Computed values

Calculations on V_O in a-In-Zn-O (In:Zn = 5:1) (mean over sites) with DD-PBE0 + transition-state theory with r²SCAN prefactors (remark: a learned potential made the glass; not checked against measurements; leaves out hops that are too fast for the theory, which lowers the mean) yield a common logarithm of the vacancy jump frequency in s⁻¹ over the lowest barrier, charge state +2, at 250 °C of 7.4 and a common logarithm of the vacancy jump frequency in s⁻¹ over the lowest barrier, charge state +2, at 400 °C of 8.6.